Calculated properties

* CrTiN2 in #156: PET-OMat-S (machine-learned potential) formation energy per atom -1.0 eV/atom
* La5YO9 in R3: GGA-PBE formation energy per atom -3.5 eV/atom
* Mg8S4Te3Se in #156: PET-OMat-S (machine-learned potential) formation energy per atom -1.2 eV/atom
* SiGe in #194: PET-MAD-S 1.6 (machine-learned potential) formation energy per atom 0.5 eV/atom
* Mn2LaNaF8 in #97: PBE+U formation energy per atom -3.5 eV/atom
* yttrium monoaluminate (YAlO3) in #167: PW91 (remark: doubtful: it includes the strain energy of another functional's geometry) formation energy per atom -3.3 eV/atom; vs experiment: YAlO3 (perovskite, Pnma): formation enthalpy -1813.4 kJ/mol, or -3.7589 eV/atom (298 K)
* ZrSiO4 in Cmmm: r²SCAN formation energy per atom -3.1 eV/atom; vs experiment: ZrSiO4 (zircon, I41/amd): formation enthalpy -2033.4 kJ/mol (298 K)
* Ta4Ti4CN7 in #38: MACE-MPA-0 (machine-learned potential) formation energy per atom -1.3 eV/atom